Simulation summary

| compound | space group | system | method | remark | result |
|---|---|---|---|---|---|
| 4H-silicon carbide | P6_3mc | (As_Si + F_C) complex, 4H polytype, charge +1, spin 1/2, on the hexagonal site of Si and the quasi-cubic site of C, about C1 symmetry, nucleus: Si with 4 C at 1.88 to 1.89 Å, 2.94 Å from the atom with the most spin | PBEsol on HSE06 geometries | - | net spin within the atom's Voronoi cell 0.027 electrons |
| zircon-type hafnium orthosilicate | - | Fe_Hf defect, charge -1, spin 5/2, about D2d symmetry, nucleus: Si with 4 O at 1.61 to 1.64 Å, 2.99 Å from the atom with the most spin, mean of 2 alike | DD-PBE0 on HSE06 geometries | - | net spin within the atom's Voronoi cell 0.001 electrons |
| diamond cubic Si | Fd-3m | Se on Si's site next to interstitial Cl, charge 0, spin 1/2, about Cs symmetry, nucleus: Se with 3 Si at 2.41 to 2.47 Å and 1 Cl at 2.69 Å, part of the defect, 2.46 Å from the atom with the most spin | PBEsol on HSE06 geometries | probably depends on the cell's size; sensitive to the k-mesh | net spin within the atom's Voronoi cell 0.037 electrons |
| monoclinic hafnia | P2_1/c | (C_O + Zr_Hf) complex, charge -1, spin 1/2, on the O site with 4 Hf at a mean 2.20 Å, about C1 symmetry, nucleus: Hf with 6 O at 2.04 to 2.27 Å and 1 C at 2.27 Å, 2.27 Å from the atom with the most spin | DD-PBE0 on HSE06 geometries | this charge is never the stable one | net spin within the atom's Voronoi cell 0.084 electrons |
| AlN (aluminum nitride) | - | (Hf_Al + Sc_Al) complex, charge -1, spin 1, about Cs symmetry, nucleus: Al with 4 N at 1.87 to 1.92 Å, 4.63 Å from the atom with the most spin | HSE06 | - | net spin within the atom's Voronoi cell 0.010 electrons; net s-electron spin within the atom's projector augmented-wave sphere 0.001 electrons; p contribution to the site's PAW-sphere spin magnetisation 0.001 electrons; atomic d spin population ρd (PAW sphere) 0.002 electrons |
| beta-Ga2O3 | C2/m | Mg on Ga's site next to interstitial Ga, charge +1, spin 1/2, on the Ga site with 6 O at a mean 2.00 Å, about C1 symmetry, nucleus: Mg with 6 O at 2.01 to 2.17 Å, part of the defect, 3.22 Å from the atom with the most spin | r2SCAN on HSE06 geometries | this charge is never the stable one | net spin within the atom's Voronoi cell 0.000 electrons |
| monoclinic zirconium dioxide | - | Ru_Zr defect, charge 0, spin 1, about C1 symmetry, nucleus: Zr with 7 O at 2.06 to 2.30 Å, 3.34 Å from the atom with the most spin | DD-PBE0 on HSE06 geometries | - | net spin within the atom's Voronoi cell 0.002 electrons |
| ordered Hf0.5Zr0.5O2 | Pc | (Si_Hf + Sr_Hf) complex, polar orthorhombic phase, Hf and Zr in alternate (001) planes, charge -1, spin 1/2, about C1 symmetry, nucleus: Sr with 8 O at 2.35 to 2.93 Å, part of the defect, 4.54 Å from the atom with the most spin | PBEsol on HSE06 geometries | this charge is never the stable one | net spin within the atom's Voronoi cell 0.006 electrons |
| α-Al2O3 | R-3c | Pt on Al's site, charge +2, spin 1/2, about C1 symmetry, nucleus: Pt with 6 O at 1.90 to 1.98 Å, part of the defect and with the most spin | r2SCAN on HSE06 geometries | - | net spin within the atom's Voronoi cell 0.335 electrons |
| ZrSiO4 (zirconium orthosilicate) | I4_1/amd | (P_Si + V_Si) complex, charge 0, spin 1/2, about Cs symmetry, nucleus: Si with 4 O at 1.62 to 1.64 Å, 4.32 Å from the atom with the most spin, mean of 2 alike | PBEsol on HSE06 geometries | - | net spin within the atom's Voronoi cell 0.000 electrons |